Ti3P-type Ta3Si: theory against experiment

Lattice constant a. Calculations give 10.17 Å with DFT (r2SCAN). In the lab it is 10.19 Å (Ti3P type) and 10.193 Å (PTi3 type).

Formation energy. Calculations give -0.452 eV/atom with MACE-MPA-0 (machine-learned potential), -0.482 eV/atom with DFT (r2SCAN), -0.488 eV/atom with r²SCAN+rVV10 and -0.469 eV/atom with DFT (PBEsol). Experiment gives -36.9 kcal/mol, or -0.4 eV/atom (formation enthalpy, 298 K) and -154 kJ/mol, or -0.399 eV/atom (formation enthalpy, 298 K).

Lattice constant c. Calculations give 5.191 Å with DFT (r2SCAN). Experiment gives 5.17 Å (Ti3P type).

Density. Calculations give 14.34 g/cm³ with DFT (PBEsol), 14.12 g/cm³ with DFT (r2SCAN) and 14.23 g/cm³ with r²SCAN+rVV10. In the lab it is 14.11 g/cm³ (PTi3 type).